orthorhombic Pb4S3Se (space group Pmmm) by r²SCAN → mean atomic volume 27.4 Å3/atom
orthorhombic CrZrSi2 (space group Immm) by GGA-PBE → mean atomic volume 14.9 Å3/atom
hexagonal titanium monosulphide (TiS) (space group P-6m2), +2% uniaxial deformation along [0001] by GGA-PBE → computed E_gap 0.00 eV
monoclinic Ge8SSe3Te4 (space group Pm), +2.4% strain along the [010] axis, no transverse cell relaxation by HSE06@PBE → computed E_g (direct) 0.852 eV
SbGaSeTe2 (space group R3m) by PBE+D3(BJ) → mean atomic volume 27.0 Å3/atom
PtNi2TeO6 (space group R3) by GGA-PBE → mean atomic volume 11.6 Å3/atom
TiV2WN4 (space group Pmm2), -1.6% biaxial strain in the (001) plane by PET-OMat-S (machine-learned potential) → E(ε) − E(0) 12.10 meV atom⁻¹, half-trace of the in-plane stress tensor (compression negative) -13.52 GPa
HfTa3 (space group Cmmm), +1.5% uniaxial strain along [001] by GGA-PBEsol → computed E_gap 0.00 eV